| formula | space group | system | functional | remark | result |
|---|---|---|---|---|---|
| aluminum vanadium carbide AlVC2 | P3m1 | -2% equibiaxial strain in (0001) | PET-OMAD-S (machine-learned potential) | - | energy relative to the unstrained structure 12.46 meV per atom; half-trace of the in-plane stress tensor (compression negative) -9.821 GPa |
| manganese zinc oxide MnZn5O6 | P3m1 | uniaxial ε_[11-20] = +3%, ε_⊥ = 0 | PET-OMat-S (machine-learned potential) | - | energy relative to the unstrained structure 6.352 meV per atom; uniaxial normal stress (compression negative) 5.233 GPa |
| HfTiS6 | - | sheet, +2% biaxial strain in its plane | PET-MAD-S 1.6 (machine-learned potential) | - | energy relative to the unstrained structure 6.495 meV per atom; mean normal membrane stress (tension positive) 2.235 N/m |
| HfSrC3N6 | R3 | applied [0001]–[1-100] shear of +0.75% | PBEsol | - | energy relative to the unstrained structure 0.067 meV per atom; tangential stress 0.171 GPa |
| sodium platinum hydride Na2PtH6 | Fm-3m | +2% equibiaxial strain in (001) | rVV10 | - | energy relative to the unstrained structure 1.119 meV per atom; half-trace of the in-plane stress tensor (compression negative) 0.944 GPa |
| 2H-CuScO2 | - | ε_biax = +2.4% in the (10-10) plane, all other strains zero | PET-OMat-S+D3(BJ) (machine-learned potential) | - | energy relative to the unstrained structure 17.22 meV per atom; half-trace of the in-plane stress tensor (compression negative) 8.539 GPa |
| lithium indium hafnium oxide LiInHf2O6 | R3 | +1% axial strain in the [0001] direction | WC | - | energy relative to the unstrained structure 0.585 meV per atom; uniaxial normal stress (compression negative) 1.532 GPa |
| ordered Mg0.5Zn0.5O | P3m1 | -2% equibiaxial strain in (0001) | PET-OMat-S (machine-learned potential) | - | energy relative to the unstrained structure 6.321 meV per atom; half-trace of the in-plane stress tensor (compression negative) -4.201 GPa |
| wurtzite InN | - | ε_biax = +1% in the (11-20) plane, all other strains zero | GFN1-xTB (tight binding) | - | energy relative to the unstrained structure 1.880 meV per atom; half-trace of the in-plane stress tensor (compression negative) 1.696 GPa |
| gallium aluminum arsenide Ga2AlAs3 | Imm2 | +2% axial strain in the [010] direction | PBE+D4 | - | energy relative to the unstrained structure 2.993 meV per atom; uniaxial normal stress (compression negative) 2.087 GPa |
| Sr-Ca-Cd compound SrCa6Cd | P4/mmm | +1.6% equibiaxial strain in (001) | PET-OMat-S (machine-learned potential) | doubtful: it relaxed to a cell whose proportions differ from the given one's by over 8% | energy relative to the unstrained structure 0.605 meV per atom; half-trace of the in-plane stress tensor (compression negative) 0.140 GPa |
| NbZrSrBaO6 | F-43m | +0.8% equibiaxial strain in (110) | PET-OMat-S (machine-learned potential) | - | energy relative to the unstrained structure 1.480 meV per atom; half-trace of the in-plane stress tensor (compression negative) 2.068 GPa |
| NbTaLiNaO6 | R3 | ε_biax = +3% in the (11-20) plane, all other strains zero | PET-OMAD-S (machine-learned potential) | - | energy relative to the unstrained structure 14.43 meV per atom; half-trace of the in-plane stress tensor (compression negative) 6.089 GPa |
| iron cobalt boride Fe3CoB4 | Pm | -1.2% axial strain in the [010] direction | SevenNet-l3i5 (machine-learned potential) | - | energy relative to the unstrained structure 0.646 meV per atom; uniaxial normal stress (compression negative) -2.123 GPa |
| Ni7PdGe4Si4 | Pm | ε_biax = +2.25% in the (001) plane, all other strains zero | MACE-MPA-0 (machine-learned potential) | - | energy relative to the unstrained structure 11.43 meV per atom; half-trace of the in-plane stress tensor (compression negative) 5.791 GPa |
| niobium tungsten molybdenum sulfide NbW2MoS8 | Imm2 | -1.5% axial strain in the [001] direction | PBE+D3(BJ) | - | energy relative to the unstrained structure 2.823 meV per atom; uniaxial normal stress (compression negative) -3.324 GPa |